{"compound": "B11 TiAg", "space_group": "P4/nmm", "system": "+3% biaxial strain in the (001) plane, other dimensions held", "method": "MACE-MPA-0 (machine-learned potential)", "energy relative to the unstrained cell [meV/atom]": 21.30, "mean in-plane stress, positive in tension [GPa]": 5.877}
{"compound": "mercury zinc arsenide HgZnAs", "space_group": "F-43m", "method": "PET-OMat-S (machine-learned potential)", "remark": "doubtful: the cell is unstable against strain in DFT", "elastic constant C11 [GPa]": 29.28, "elastic constant C12 [GPa]": 54.43, "elastic constant C44 [GPa]": -40.29}